DFT-r2SCAN gives HfAuMn (I4mm, #107) (on the lattice of HfPdMn) a bulk modulus of 160 GPa.
MACE-MPA-0 (machine-learned potential) predicts that CdNi₄Ga₃ (R-3m, #166) has a bulk modulus of 130 GPa.
DFT-PBEsol gives BaCdBiH (P4/nmm, #129) (on the lattice of BaCdBiF) a bulk modulus of 30 GPa.
PET-OMat-S (machine-learned potential) predicts that Y₄PdPtN₄ (Cmmm, #65) has a bulk modulus of 145 GPa.
DFT-PBEsol gives Lu₅BiSe₄ (Immm, #71) (on the lattice of Sc5BiSe4) a bulk modulus of 120 GPa.
SevenNet-0 (machine-learned potential) gives Cd4SeTe3 (P3m1) a bulk modulus of 36 GPa.
SevenNet-0 (machine-learned potential) gives ScNiGa₅ (P4/mmm, #123) a bulk modulus of 72 GPa.
PET-MAD-S 1.6 (machine-learned potential) gives Pt₂PbGe₂ (P6₃/mmc, #194) a bulk modulus of 105 GPa.
DFT-r2SCAN gives tetragonal VIr a bulk modulus of 297 GPa.
MACE-MPA-0 (machine-learned potential) gives Pd₈Al (I4/mmm, #139) a bulk modulus of 152 GPa.
DFT-PBEsol gives Zr₂TiMg₃ (P4/mmm, #123) a bulk modulus of 75 GPa.
MACE-MPA-0 (machine-learned potential) gives MgRuIrSn (F-43m) a bulk modulus of 171 GPa.
DFT-r2SCAN predicts that ScTi2As (Cmcm) has a bulk modulus of 107 GPa.
PET-OMat-S (machine-learned potential) predicts that MgNbFeAl (F-43m, #216) has a bulk modulus of 138 GPa.
MACE-MPA-0 (machine-learned potential) predicts that Co₃PtNi₂ (P3m1, #156) has a bulk modulus of 205 GPa.
DFT-PBEsol predicts that ScAgLiAl (F-43m, #216) has a bulk modulus of 82 GPa.